Compound & Symmetry & Functional & net magnetization [Bohr magnetons per atom] \\
\hline
Tl$_2$InTiCl$_6$ & R$\bar{3}$, No. 148 & DFT (PBEsol) & 0.10 \\